At the r2SCAN+rVV10 level, the reaction Si-O + H2S → Si-SH + H-O of one molecule with one Si-O bond in amorphous SiO2 with one OH group per six Si atoms (Si36O75H6 model) (at one 1.63 Å bond picked for a low transition state, with the attacked Si bonded to 4 O, and the leaving O to 2 Si at an angle of 136° to the bond, in the product) (remark: the glass is a bond-switching model) shows a d(Si–O) between the attacked and leaving atoms of 2.41 angstrom, a distance between the attacked Si and the S of the molecule of 2.11 angstrom, a separation between the incoming molecule's S and the transferred H of 3.10 angstrom and a distance d(O–H) between the leaving and transferred atoms of 0.97 angstrom.
At the DD-r2SCAN + one-dimensional multiphonon theory with HSE06 coupling level, the Ge-H pair (Ge(Si)–H(i)) in β-silicon nitride (net spin 1 μB at charge 0 and 0 μB at charge -1) (remark: it has rearranged away from the named sites; one charge is never the lowest (negative U); from an extrapolated curve; other routes probably dominate; such values missed their lab check badly, and real capture can be far faster) shows a direct multiphonon hole capture cross-section at room temperature, charge state -1 of 2.8e-21 cm².
According to PBEsol on HSE06 geometries, an O vacancy (charge 0; 2.5 Å into the amorphous SiO2 from the interface at the C face (000-1) of 4H-SiC; nearest its centre are Si at 1.3 Å, Si at 1.4 Å and O at 2.3 Å) in a stack of SiO2 on the basal planes of 4H-SiC (remark: atoms' shifts narrowly missed their lab check; one small model of the interface) has an initial-state shift in the 2p binding energy of one silicon atom caused by the defect centered 1.3 Å away of 0.00 eV, an initial-state shift in the 2p binding energy of one silicon atom caused by the defect centered 1.4 Å away of 0.12 eV, an initial-state shift in the 1s binding energy of one oxygen atom caused by the defect centered 2.3 Å away of 0.08 eV, an initial-state shift in the 1s binding energy of one oxygen atom caused by the defect centered 2.4 Å away of 0.14 eV, an initial-state O 1s core-level shift (CLS) in binding energy due to the defect for a single atom at 2.6 Å from its centre (3rd highest in value of 3 inequivalent sites there) of -0.07 eV and a defect-induced chemical shift of the oxygen 1s binding energy (initial state, one atom, 2nd highest value among 3 environments at 2.6 Å from the defect centre) of 0.02 eV.
According to HSE06//r2SCAN+rVV10, the removal of one surface atom as H2O(g) on hydroxylated monoclinic ZrO2(-111), with 4.5 bridging OH per nm², after adsorbing 3.0 HCl per nm² (1.33 nm² cell) (remark: not checked against measurements; a rebuilt layer, which a real surface needn't reach; an upper bound) has a ΔE_rem (minimum over sites found, any ligands supplied by the surface) of 1.07 eV.
At the HSE06-D3//r2SCAN+rVV10 level, O3 adsorbed on a diamond (111) slab with each outermost C capped by one H (coverage 1.14 per nm², intact) (remark: not checked against measurements; the program warned about an electronic state; the gap nearly closes, so it's sensitive to the cell and method) shows a ΔE_ads (negative means binding) of -0.22 eV.
At the r2SCAN+rVV10 level, the reaction O-SiCl3* + H2O → O-SiCl2(OH)* + HCl (co-reactant's ligand exchange; following O-H* + SiCl4 → O-SiCl3* + HCl; the grafted Si is bonded to one O of the surface) on amorphous InGaZnO4 with 6.9 OH per nm² (1.16 nm² cell) (remark: not checked against measurements; one patch of a glass that a learned potential made) shows an energy of adsorption before reaction, with negative values for bound states of -0.81 eV, a ΔE_rxn from the separated reactants to the separated products of -0.22 eV, an energy of reaction from isolated reactants to isolated products, at the best site identified of -0.50 eV, a reaction energy from separated reactants to adsorbed products, before desorption of -0.58 eV and an energy cost of desorbing the gaseous product from the surface of 0.36 eV.
According to r2SCAN, P on In's site next to Se on P's site in zinc-blende InP in F-43m (charge +1, atom: P with 3 P at 2.25 Å, part of the defect) has a QTAIM atomic charge of P in the ground state of 0.09 e and a change in P Bader charge relative to the perfect crystal of 0.91 e.
According to r2SCAN on HSE06 geometries, the S-vacancy pair (SO–VGa) in beta-gallium oxide (charge 0, spin 1/2, on the Ga site with 4 O at a mean 1.84 Å and the O site with 3 Ga at a mean 1.87 Å, about C1 symmetry, nucleus: Ga with 6 O at 1.92 to 2.13 Å, 3.63 Å from the atom with the most spin) (remark: a lower, rearranged state exists; the isotropic part lacks core polarization; in a test radical the isotropic part was over 25% off the all-electron value) has an A_iso(⁶⁹Ga) of -21.3 MHz and an anisotropic part (A∥ − a_iso)/2 of the ⁶⁹Ga hyperfine interaction of 1.01 MHz.
At the r2SCAN+rVV10 level, Fe_Mo+V_Se defect complex in free-standing 2H-MoSe2 single layer (remark: not checked against measurements) shows a binding energy of the complex (positive = bound) for neutral pair from neutral constituents of 1.12 eV.
According to HSE06, Rh at the Ti position (RhTi) in rutile (titanium dioxide) (charge +1, spin 1, about Cs symmetry, nucleus: Rh with 6 O at 1.82 to 1.99 Å, part of the defect and with the most spin) has a local spin population from Voronoi analysis of 1.097 electrons, a local s-channel spin population (PAW-sphere projection) of 0.003 electrons and a d-projected spin magnetization within the atom's PAW sphere of 1.092 electrons.
At the r2SCAN level, an O atom (bonded to 2 In and 1 Zn; 3.68 Å from the defect) at interstitial H (charge -1; as a hydroxyl; nearest metals Zn at 2.3 Å, Zn at 2.5 Å, Zn at 2.7 Å, In at 2.7 Å and In at 2.7 Å) in amorphous In-Zn mixed oxide with a molar In-to-Zn ratio of 1:3 (remark: such values missed their lab check; a learned potential made the glass; it may ionize in a larger cell; metals trap two of the electrons, and in HSE06 such forms are almost never as stable as charge +1) shows a ¹⁷O quadrupole coupling constant (C_Q) of 3.96 MHz and a quadrupolar asymmetry of 0.79.
According to ωB97M-V//ωB97X-D3(BJ), the homogeneous gas-phase protolytic reaction between WCl5F and HF producing WCl4F2 and HCl (remark: this method missed its lab check on activation energies) has an enthalpy of activation at 298 K (singlet pathway, from separated reactants) of 65.3 kJ/mol.
According to PBEsol, the band of the symmetric C-H stretch of CH2 bonded to C and three Mo (one mode per cell) at the reacting site before the step Et* → CH2=CH2* + H* (earlier: Et is adsorbed alone) on pristine Mo(110) (1.1 nm² cell) (remark: such values missed their lab check in r2SCAN+rVV10) has a harmonic frequency of 2515 cm⁻¹.
At the B2GP-PLYP-D3(BJ)//ωB97X-D3(BJ) level, the gas-phase dissociative ionization e⁻ + CrO2(OH)(OtBu) → CrO2(OH) + OtBu⁺ (rearranged) + 2 e⁻ (remark: not checked against measurements; the double hybrid and the other functionals disagree; spin-contaminated) shows a thermochemical threshold Eth(0 K) of 11.95 eV.
According to RPBE ΔSCF on r2SCAN+rVV10 geometries, a surface Co atom (bonded to 9 Co, and to O of the adsorbate; level with the adsorbate-free surface's top heavy atom; one of 3 alike) beside reacted SOCl2 (split into S (on Co), O (on Co) and 2 × Cl (on Co)) on bare Co(0001) (coverage 1.19 per nm²) (remark: its calibration, in a metal, may not carry over; other products may be lower; about the mean of a spin-split line) has a Co 2p3/2 core-level binding energy (CLBE, Fermi-level reference, aligned to one measured peak) of 778.31 eV.
According to HSE06, interstitial Si near the interface of HfO2/SiO2 on Si(001) (0.4 Å into the amorphous SiO2 from interface 2, the first interface of SiO2 with HfO2, bonded to 3 O + 1 Si at charge +2, bonded to 3 O + 1 Si at charge 0) (remark: one site in one model) has a total spin magnetisation in charge state 0 of 0.00 μ_B, a nearest-neighbour distance of the Si atom (Si–O), q = 0 of 1.631 angstrom and an IAO partial charge on Si (charge state 0) of 1.29 e.